First-principles data

LDA on r2SCAN+rVV10 geometries run on isolated slab with 6 metal-atom layers built from bulk ferroelectric Pca21 Hf0.5Zr0.5O2 in the (001) orientation, polar axis c, Hf and Zr in alternate planes, 1×2 cell, with 2 × (OH⁻ added on the positive face and H⁺ added on the negative face), doped with 1 Ti for Hf per 53 Å² cell, dopants in the outermost cation layer at the polarization's positive face (remark: not checked against measurements) finished: solution energy relative to rutile TiO2 and monoclinic HfO2 = -0.704 eV per Ti
HSE06 ΔSCF on r2SCAN geometries run on amorphous In-Ga-Zn oxide (In:Ga:Zn = 1:1:2), O atom (neighbours Ga at 1.92 Å (which has 4 O), Ga at 1.99 Å (4 O), In at 2.10 Å (5 O), Zn at 2.32 Å (4 O); 3.8 Å from the defect) at an O vacancy (charge +2; the missing O was bonded to 2 Ga and 1 Zn; nearest metals Zn at 1.9 Å, Ga at 2.2 Å, Zn at 2.5 Å, Zn at 2.6 Å and Ga at 2.9 Å) (remark: not checked against measurements; a learned potential made the glass; includes a lasting rearrangement of the glass; without the cell's charged background, about 0.2 eV higher per unit of positive charge) finished: O 1s core-level binding energy shift relative to the O average in the defect-free film = 1.14 eV
r²SCAN run on GaAs, As-vacancy-assisted migration of As-site N, path: the lowest for long-range travel, charge +1 (remark: a rival form or path lies close; this method missed its lab check) finished: pressure derivative of the migration barrier, dE_m/dP = 9.3 Å^3, rate of change of the diffusion barrier with equibiaxial tensile strain in the (001) plane, lowest value over orientations = -75 meV/%, dE_m/dε for in-plane biaxial strain, (001) plane (ε > 0 in tension, max. over orientations) = -5 meV/%, (∂Em/∂ε)_min over orientations, uniaxial stress along [110], tension positive = -93 meV/%, largest (most positive) strain coefficient of the migration energy among orientations, under uniaxial tension along [110] = 53 meV/%
ωB97M-V//ωB97X-D3(BJ) run on gas-phase protolysis Ir(EtCp)(cod) + CH3OH → Ir(CH3O)(cod) + EtCpH, EtCpH: 1-ethylcyclopentadiene, cod: 1,5-cyclooctadiene (remark: this method missed its lab check on transition metals' reaction enthalpies) finished: ΔH_rxn at 298 K = 199.2 kJ mol⁻¹, molar Gibbs energy change on reaction at 100 °C and a pressure of 1 bar = 185.3 kJ mol⁻¹, molar Gibbs energy change on reaction at 200 °C and a pressure of 1 bar = 181.5 kJ mol⁻¹, molar Gibbs energy change on reaction at 300 °C and a pressure of 1 bar = 177.8 kJ mol⁻¹, molar Gibbs energy change on reaction at 400 °C and a pressure of 1 bar = 174.1 kJ mol⁻¹
scalar-relativistic r2SCAN run on free pair of neutral chromium and rhenium atoms, lowest electronic state identified finished: HOMO energy at 0.7 Å = -3.67 eV, HOMO energy at 0.8 Å = -3.28 eV, HOMO energy at 0.9 Å = -3.27 eV, HOMO energy at 1 Å = -3.32 eV, HOMO energy at 1.1 Å = -3.31 eV, HOMO energy at 1.2 Å = -3.24 eV
LDA run on wurtzite GaN with 50% Sc on the cation sublattice, (0001) film, -2% epitaxial strain, one Ga24Sc24N48 SQS supercell (remark: not checked against measurements) finished: a = 3.291 angstrom, lattice constant c = 5.183 angstrom
transition-state theory on rev-vdW-DF2//r2SCAN+rVV10 (no better than guessing on published processes) run on clean Cu(111) vs. amorphous SiO2 with 4.1 OH/nm², initial uptake of (cyclopentadienyl)tris(dimethylamido)hafnium after the inhibitor diethyl sulfide (100 Pa; a full layer wherever it stays), precursor partial pressure 10 Pa (remark: this method missed its lab check on sticking probabilities; first steps on ideal surfaces, not a film's selectivity; one patch of a glass that a learned potential made; the slab has a lower form; this approach missed its lab check on selectivity; uptake on Cu(111) is rough) finished: log10[uptake rate on Cu(111) / uptake rate on SiO2] at 150 °C = -1.6, log10[uptake rate on Cu(111) / uptake rate on SiO2] at 250 °C = -2.5, log10[uptake rate on Cu(111) / uptake rate on SiO2] at 350 °C = -3.1
r²SCAN run on cubic W in Im-3m, substitutional Te on the W site at the maximum of the generalized stacking fault energy (GSFE) curve for 1/2[11-1] slip on the (112) plane finished: QTAIM charge of Te in the site adjacent to the fault plane = -0.57 e, shortest interatomic distance from Te at the site adjacent to the fault plane (closest site) = 2.761 angstrom, Q_Bader(Te), far from the fault = -0.56 e, dNN(Te) far from the fault = 2.796 angstrom, relaxation volume far from the fault = 3.4 Å^3
HSE06 (relaxed in HSE06) run on H_i defect in amorphous In-Ga oxide, cation ratio In:Ga = 2:1, simulation cell of 180 atoms, sample ID 3 (remark: a learned potential made the glass; not checked against measurements; the RPA puts such levels lower in energy) finished: depth of the (+1/-1) level below the conduction band edge with each charge state at its most stable site and only the hydride counted at -1 = -1.20 eV, E_CBM − ε(+1/-1), each charge state in its own ground-state site = -0.81 eV
r²SCAN run on ZnO, Mn_{Zn} defect finished: minimum Mn–O interatomic distance in charge state +3 = 1.73 angstrom, off-center displacement of Mn (charge state +3) = 0.01 angstrom, minimum Mn–O interatomic distance in charge state +2 = 1.80 angstrom, off-center displacement of Mn (charge state +2) = 0.06 angstrom, minimum Mn–O interatomic distance in charge state +1 = 1.90 angstrom, off-center displacement of Mn (charge state +1) = 0.04 angstrom
r²SCAN run on trigonal Ta2N in P-31m, W diffusing by the vacancy mechanism, on the Ta sublattice, in a pair with one Ta vacancy finished: net atomic charge of W from Bader analysis, lowest-energy state = 0.34 e, W magnetic moment in the lowest-energy configuration = 0.0 μ_B, ground-state relaxation volume = -5.7 Å^3, d_min(W-N) in the lowest-energy configuration = 2.10 angstrom
PBEsol run on hydroxylated m-ZrO2(-111) with 4.5 bridging OH/nm², band of the O-H stretch of OH bonded to two Zr (the higher in wavenumber of 2 such; one mode per cell) at the reacting site after the step O-H* + HfCl4 → O-HfCl3* + HCl, simulation cell of 1.3 nm² (remark: not checked against measurements; the product may have lower forms; rough, from few k-points) finished: in-plane IR intensity per cell (x + y) = 67 km/mol
rev-vdW-DF2 run on CH3N adsorbed on Mo(321) (remark: this method missed its lab check) finished: ΔEf (vs. CH4(g), NH3(g), H2(g)) = -0.54 eV
RPBE//r2SCAN+rVV10 run on SrF2 (111) surface, reaction Sr* + 2 F* + 2 SiH4(g) → Sr vacancy + SrH2(g) + 2 SiH3F(g) at a top Sr atom (originally bonded to 7 F), cell area 1.29 nm² (remark: r2SCAN+rVV10 missed its lab check on which materials etch) finished: net reaction energy per atom removed = 7.53 eV
transition-state theory on rev-vdW-DF2//r2SCAN+rVV10 run on clean Ru(10-10), reaction H2 → H* + H*, 0.92 nm² supercell, gas pressure 10 Pa (remark: r2SCAN+rVV10 missed its lab check on barriers; assumes that the H is carried off; its electronic state is in doubt; no saddle was found; r2SCAN+rVV10's magnetism here may be an artefact; the adsorbed molecule has a nearly broken bond) finished: log10 of the net turnover frequency in s⁻¹ at 150 °C, neglecting competing reactions = 5.3, log10 of the net turnover frequency in s⁻¹ at 250 °C, neglecting competing reactions = 5.2, log10 of the net turnover frequency in s⁻¹ at 350 °C, neglecting competing reactions = 5.2, log10 of the net turnover frequency in s⁻¹ at 450 °C, neglecting competing reactions = 5.1
HSE06 run on hexagonal La2O3 in P-3m1, vacancy of La next to interstitial H, in its lowest form at each charge (remark: the pair may not be bound; an unsure charge correction; not checked against measurements) finished: relaxation volume in charge state -4 with the Fermi level at the valence band maximum = 19.6 Å^3, relaxation volume in charge state -4 with the Fermi level at the conduction band minimum = 16.2 Å^3
B2GP-PLYP-D3(BJ)//ωB97X-D3(BJ) run on gas-phase reaction e + OBr2 → BrO + Br⁺ + 2e (remark: not checked against measurements) finished: reaction threshold energy from thermochemistry at 0 K = 12.99 eV
PBEsol run on anatase TiO2 supercell of 8 formula units with 2 Ti replaced by La and 2 H added interstitially, most stable configuration found, fully relaxed cell (remark: the same calculation in r2SCAN+rVV10 missed its lab check; the rutile cell is probably only metastable; the rutile cell is partly reconstructed; the anatase cell is partly reconstructed; these methods wrongly put other TiO2 phases below rutile) finished: relative energy (rutile = 0) = -137.6 meV per formula unit
ωB97M-V//ωB97X-D3(BJ) run on gas-phase dissociation TaCpCl4⁻ → TaCpCl3⁻ + Cl (remark: not checked against measurements; a ground state's spin is unsure) finished: energy of dissociation at 0 K = 4.22 eV
ωB97M-V//r2SCAN+rVV10 run on clean tetragonal SrTiO3(001) with SrO as the outermost layer, etch step COF2(g) → COF (on 1 O and 2 Sr) + F (on 3 Sr and 1 Ti) (COF2 breaking its C-F bond), cell area 1.21 nm² (remark: not checked against measurements) finished: reaction energy relative to the separated reactants = -4.05 eV
harmonic transition-state theory on optB88-vdW//rev-vdW-DF2 run on reaction Al(CH3CH(CH2)CH3)(N(CH3)2)* → Al(CH3CH(CH2)CH3)* + N(CH3)2* on Al/Sc-terminated Al3Sc(111) (remark: the same calculation in rev-vdW-DF2 missed its lab check on barriers) finished: log10 of the forward rate coefficient in s⁻¹ at 200 °C = 5.8, log10 of the forward rate coefficient in s⁻¹ at 300 °C = 7.1, log10 of the forward rate coefficient in s⁻¹ at 400 °C = 8.0, log10 of the reverse rate constant in s⁻¹ at 300 °C, per site at unit coverages = 10.3
B2GP-PLYP-D3(BJ)//ωB97X-D3(BJ) run on gas-phase DEA reaction WCl2Br2 + e⁻ → WCl2Br⁻ + Br (remark: not checked against measurements) finished: reaction threshold energy from thermochemistry at 0 K = 1.58 eV
PBE0-D3(BJ)//ωB97X-D3(BJ) run on gaseous WOS, name: oxosulfidotungsten (remark: not checked against measurements) finished: vertical detachment energy of the anion = 2.70 eV
ωB97M-V/SMD//B3LYP-D4 with 12 explicit outer waters plus a DLPNO-CCSD(T) correction found without them run on reaction of [Cu(H2O)4]⁺ with C3H3NS in water to give [Cu(C3H3NS)(H2O)3]⁺ and H2O, ligand, in any protonation state: thiazole (remark: the same calculation in ωB97M-V/SMD missed its lab check; the method's mean absolute error on like measurements is 2.3 log units) finished: decadic logarithm of the complexation constant at 25 °C = 6.2
ωB97M-V//r2SCAN+rVV10 run on OH-terminated 4H-SiC(0001) (one OH per surface Si atom), bis(ethylcyclopentadienyl)ruthenium adsorbed, supercell area of 0.98 nm² (remark: not checked against measurements; on the hexagonally stacked one of this polytype's two terraces) finished: adsorption energy for molecular (undissociated) adsorption, negative if favourable = -0.89 eV
PBEsol on r2SCAN geometries run on hexagonal Zr in P6_3/mmc, Ag_{Zr} defect (remark: not checked against measurements) finished: solution energy of Ag relative to bulk Ag = 0.06 eV
PBEsol on HSE06 geometries run on zinc-blende SiGe in F-43m, P on Ge's site next to a vacancy of Si, an ordered alloy, charge 0, spin 1/2, about Cs symmetry, nucleus: P with 3 Si at 2.30 Å, part of the defect, 3.86 Å from the atom with the most spin (remark: the isotropic part lacks core polarization; in a test radical the isotropic part was over 25% off the all-electron value) finished: isotropic hfcc a(³¹P) = 14.8 MHz, ³¹P anisotropic hyperfine coupling constant b (A∥ = a + 2b) = 2.09 MHz
LDA run on wurtzite Al0.67Sc0.33N with 25% Ga on the cation sublattice, fully relaxed Al20Sc16Ga12N48 supercell, one special quasi-random structure finished: c-axis longitudinal speed of sound under open-circuit conditions = 7.83 km s⁻¹
DD-PBE0 on HSE06 geometries run on Si, Mn_{Si} defect, charge -2, spin 5/2, about Td symmetry, nucleus: Si with 3 Si at 2.33 Å and 1 Mn at 2.43 Å, 2.43 Å from the atom with the most spin, mean of 4 alike (remark: the isotropic part lacks core polarization) finished: A_iso(²⁹Si) = 15.9 MHz, ²⁹Si anisotropic HFCC A_aniso (A∥ = A_iso + 2A_aniso) = -0.67 MHz
optB88-vdW on rev-vdW-DF2 geometries run on pristine (001) facet of monoclinic-phase WO3, ordered monolayer of the thiol C11H24OS (R-SH → RS* + H*, R = 11-hydroxyundecyl, H* on a surface anion) (remark: this kind of calculation missed its lab check; at one density or more, protons moved, so the layer isn't quite the equation's product) finished: grafting density that minimizes the energy per molecule (candidates 1.84 and 3.69) = 3.69 molecules/nm²
r²SCAN run on a-In-Zn-O (cation ratio In:Zn = 1:3), O atom (neighbours In at 2.13 Å (which has 6 O), In at 2.15 Å (6 O), In at 2.16 Å (6 O), Zn at 2.28 Å (3 O); 3.62 Å from the defect) at an O vacancy (charge 0; the missing O was bonded to 1 In and 3 Zn; nearest metals Zn at 1.7 Å, Zn at 1.9 Å, In at 2.2 Å, Zn at 2.4 Å and Zn at 3.1 Å) (remark: not checked against measurements; a learned potential made the glass; it may ionize in a larger cell; with the core hole its sign may differ) finished: initial-state O 1s binding energy relative to the average for oxygen in the defect-free film = -0.23 eV, defect-induced initial-state shift in the O 1s binding energy of the same atom = -0.25 eV
HSE06 (partly with r2SCAN force constants) + T-matrix and Boltzmann transport run on GaN, Ba_{Ga} defect, q = -1, defect density 1×10²⁰ cm⁻³, without phonon-carrier scattering, orientational average (remark: the same calculation in r2SCAN missed its lab check on dopants that give free carriers; the defect's scattering is probably a little low; from a small supercell, whose images affect the defect strongly) finished: decrease in the lattice contribution to the thermal conductivity at room temperature = 65 %, defect-induced thermal resistivity at room temperature = 7.9 m K/kW